1. low-density amorphous InGaZnO4 (5.24 g/cm³), O atom (bonded to 4 In; 2.99 Å from the defect) at an O vacancy holding two H (charge 0; as two H on metals; the missing O was bonded to 2 In and 1 Ga; nearest metals Ga at 1.8 Å, In at 2.3 Å, In at 2.4 Å, Ga at 3.2 Å and Ga at 3.4 Å): r2SCAN meta-GGA (remark: such values missed their lab check; a learned potential made the glass) quadrupole coupling C_Q of ¹⁷O 3.24 MHz, field-gradient asymmetry η 0.66